Calculated properties

Formula; Case; Method; Remark; Result
low-density non-crystalline InGaZnO4 (mass density 4.75 g/cm³); "O atom (neighbours Ga at 1.80 Å (which has 4 O), Ga at 1.86 Å (4 O), Ga at 2.27 Å (4 O); 2.59 Å from the defect) at an O vacancy (charge 0; the missing O was bonded to 2 In and 1 Ga; nearest metals Ga at 1.4 Å, In at 2.0 Å, In at 2.0 Å, Ga at 3.1 Å and Zn at 3.1 Å), broadening of 1 eV, energy axis shifted so the ZnO peak matches experiment"; r2SCAN with a full core hole; "such values missed their lab check; a learned potential made the glass"; "onset of the O K-edge absorption (where the cross-section reaches 0.25 Mb) 531.54 eV; centroid of the O K-edge absorption (over 528 to 548 eV) 538.22 eV; peak energy of the O K-edge absorption (1st of 2 peaks) 534.3 eV; peak energy of the O K-edge absorption (2nd of 2 peaks) 537.5 eV"
In-Ga-Zn oxide (amorphous, 2:3:1 metal atomic ratio); O atom (neighbours Ga at 1.91 Å (which has 5 O), In at 2.05 Å (5 O), In at 2.05 Å (5 O)), undefected host, quenched structure no. 4, broadening width 1 eV, energies corrected to reproduce the experimental peak in ZnO; LAK with a full core hole on r2SCAN geometries; "such values missed their lab check; a learned potential made the glass"; "onset of the O K-edge absorption (where the cross-section reaches 0.25 Mb) 531.64 eV; centroid of the O K-edge absorption (over 528 to 548 eV) 538.55 eV; peak energy of the O K-edge absorption (1st of 3 peaks) 533.4 eV; peak energy of the O K-edge absorption (2nd of 3 peaks) 538.9 eV; peak energy of the O K-edge absorption (3rd of 3 peaks) 546.5 eV"
amorphous In-Ga mixed oxide with a molar In-to-Ga ratio of 2:1; O atom (neighbours Ga at 1.91 Å (which has 6 O), Ga at 1.93 Å (5 O), In at 2.16 Å (5 O)), undefected host, quenched structure no. 2, broadening width 1 eV, energies corrected to reproduce the experimental peak in ZnO; r2SCAN with half a core hole; "such values missed their lab check; a learned potential made the glass"; "onset of the O K-edge absorption (where the cross-section reaches 0.25 Mb) 531.92 eV; centroid of the O K-edge absorption (over 528 to 548 eV) 539.31 eV; peak energy of the O K-edge absorption (1st of 2 peaks) 534.0 eV; peak energy of the O K-edge absorption (2nd of 2 peaks) 539.8 eV"